When tetragonal magnesium zinc telluride MgZnTe₂ (space group P4̄m2) (+1.5% biaxial strain in the (100) plane) is calculated with PBEsol, the E_strain is 2.876 meV/atom and the mean in-plane stress (negative in compression) is 1.140 GPa.